DFT results

[LAK on r2SCAN geometries] amorphous InGaZnO4 of low density (5.53 g/cm³), In atom (bonded to 6 O at 2.05 to 2.35 Å), defect-free, quenched sample 5 (remark: such values missed their lab check, which had only other elements; a learned potential made the glass): quadrupole coupling C_Q of ¹¹⁵In = -148 MHz